- tetragonal Y2Pd4GaSn3 (P-4m2): r²SCAN imaginary part of the interband dielectric function at 3 eV 8.1, imaginary part of the interband dielectric function at 5 eV 6.2
- Y10Ge3As3 (P-62m): r²SCAN imaginary part of the interband dielectric function at 3 eV 13, imaginary part of the interband dielectric function at 5 eV 11
- monoclinic TiTaMo (Cm): r²SCAN imaginary part of the interband dielectric function at 3 eV 21, imaginary part of the interband dielectric function at 5 eV 16
- hexagonal CsEuS2 (P63/mmc): r2SCAN+rVV10 imaginary part of the interband dielectric function at 0.5 eV 1.8, imaginary part of the interband dielectric function at 0.75 eV 2.2, imaginary part of the interband dielectric function at 1 eV 1.9, imaginary part of the interband dielectric function at 1.25 eV 1.9, imaginary part of the interband dielectric function at 1.5 eV 1.9, imaginary part of the interband dielectric function at 2 eV 1.6
- tetragonal Au4Sn2GeBi (I4/mmm): r²SCAN imaginary part of the interband dielectric function at 3 eV 5.7, imaginary part of the interband dielectric function at 5 eV 3.2
- orthorhombic RhCuGa2 (Cmme): r²SCAN imaginary part of the interband dielectric function at 3 eV 20, imaginary part of the interband dielectric function at 5 eV 11
- rhombohedral Ca3Ag8Au (R3m): r²SCAN imaginary part of the interband dielectric function at 0.5 eV 107, imaginary part of the interband dielectric function at 0.75 eV 50, imaginary part of the interband dielectric function at 1 eV 29, imaginary part of the interband dielectric function at 1.25 eV 18, imaginary part of the interband dielectric function at 1.5 eV 10, imaginary part of the interband dielectric function at 2 eV 6.6
- 1T-TiTe2 (P-3m1): r2SCAN+rVV10 imaginary part of the interband dielectric function at 0.5 eV 11, imaginary part of the interband dielectric function at 0.75 eV 25, imaginary part of the interband dielectric function at 1 eV 24, imaginary part of the interband dielectric function at 1.25 eV 25, imaginary part of the interband dielectric function at 1.5 eV 13, imaginary part of the interband dielectric function at 2 eV 7.1
- BaSr4Mg (P4/mmm): r²SCAN imaginary part of the interband dielectric function at 0.5 eV 45, imaginary part of the interband dielectric function at 0.75 eV 27, imaginary part of the interband dielectric function at 1 eV 22, imaginary part of the interband dielectric function at 1.25 eV 18, imaginary part of the interband dielectric function at 1.5 eV 13, imaginary part of the interband dielectric function at 2 eV 6.6
- rhombohedral Y8As3PS4 (R-3m): r²SCAN imaginary part of the interband dielectric function at 3 eV 5.6, imaginary part of the interband dielectric function at 5 eV 7.3
- tetragonal CaY2Ga9 (P4/mmm): r²SCAN imaginary part of the interband dielectric function at 3 eV 11, imaginary part of the interband dielectric function at 5 eV 5.3
- NbRu5Si4 (P4/mmm): r²SCAN imaginary part of the interband dielectric function at 0.5 eV 28, imaginary part of the interband dielectric function at 0.75 eV 15, imaginary part of the interband dielectric function at 1 eV 14, imaginary part of the interband dielectric function at 1.25 eV 11, imaginary part of the interband dielectric function at 1.5 eV 10, imaginary part of the interband dielectric function at 2 eV 14